RPBE on rescaled r2SCAN geometries run on TiN (#225), V_N–H complex, H next to 6 Ti (remark: not checked against measurements) finished: E_b of interstitial H to the vacancy (no ZPE, E_b > 0 for attraction) = 2.66 eV, H–vacancy binding energy (relative to interstitial H, positive for attraction, with r2SCAN ZPE correction) = 2.74 eV
r2SCAN on r2SCAN+rVV10 geometries run on p(2×2) asymmetric-dimer reconstruction of clean Si(100), reacted TiI4 (split into I3Ti (on Si) and I (on Si)), coverage 0.85 per nm² (remark: other products may be lower) finished: E_vac(with adsorbate) − E_vac(without adsorbate) = -0.19 eV
ωB97M-V//ωB97X-D3(BJ) run on gaseous NiF(acac)⁺, cation of: (acetylacetonato)fluoronickel (remark: a ground state's spin is unsure; spin-contaminated) finished: ground-state multiplicity = 2
r2SCAN on HSE06 geometries run on wurtzite GaN (P63mc), Sb on Ga's site, charge +1, spin 1/2, about C3v symmetry, nucleus: N with 3 Ga at 1.97 Å and 1 Sb at 2.07 Å, 3.44 Å from the atom with the most spin, mean of 3 alike (remark: in a test radical the isotropic part was over 25% off the all-electron value) finished: ¹⁴N Fermi contact hyperfine constant = 67.8 MHz, ¹⁴N anisotropic hyperfine constant b (A∥ = a + 2b) = 6.80 MHz
r²SCAN run on amorphous In-Ga-O with In:Ga = 3:1, 12 O atoms (those within 4 Å of the defect) at an O vacancy (charge +2; the missing O was bonded to 2 In and 2 Ga; nearest metals In at 2.2 Å, Ga at 2.4 Å, In at 2.5 Å, Ga at 2.6 Å and Ga at 3.4 Å) (remark: not checked against measurements; a learned potential made the glass; includes a lasting rearrangement of the glass; without the cell's charged background, about 0.2 eV higher per unit of positive charge) finished: site-averaged initial-state O 1s CLBE shift relative to the same sites without the defect = 0.19 eV
r²SCAN run on amorphous In-Ga-Zn oxide (In:Ga:Zn = 1:3:2), Zn atom (bonded to 4 O at 1.91 to 2.11 Å), defect-free, quenched sample 5 (remark: such values missed their lab check; a learned potential made the glass) finished: ⁶⁷Zn NQCC (C_Q) = 23.3 MHz, η_Q = 0.78
DD-PBE0 on HSE06 geometries run on rutile GeO2 (#136), missing Ge atom, charge -2, spin 1, about Ci symmetry, nucleus: Ge with 6 O at 1.77 to 1.95 Å, 3.5 Å from the atom with the most spin, mean of 2 alike (remark: the isotropic part lacks core polarization) finished: isotropic ⁷³Ge hyperfine constant = 0.62 MHz, anisotropic ⁷³Ge hyperfine coupling constant b (A∥ = a + 2b) = -0.03 MHz
DD-r2SCAN run on α-Al2O3, As incorporated on the O sublattice, in its lowest form at each charge (remark: not checked against measurements) finished: relaxation volume (charge state +1, electron reservoir at the VBM) = 19.0 Å3, relaxation volume ΔV_rel of the +1 charge state, Fermi energy at the conduction band edge = 27.1 Å3, change in formation energy per unit tensile biaxial strain in the (001) plane for charge state +1 with the Fermi level at the valence band maximum = -530 meV/%, dE_f/dε for uniaxial stress ∥ [100] (ε > 0 in tension, q = +1, E_F = E_VBM, min. over orientations) = -237 meV/%, maximum strain derivative of the defect formation energy over orientations, uniaxial tension along [100], charge state +1, Fermi level at the VBM = -92 meV/%